Simulation summary

Calculations on Zn6 cluster adsorbed on clean MgO(100) (unreacted with the surface) with GGA-PBEsol (remark: the same calculation in r2SCAN+rVV10 missed its lab check; a larger cell may hold a lower, longer shape; the flat form isn't level) yield a heaped or upright form energy, taken relative to the flat-lying form of -0.09 eV.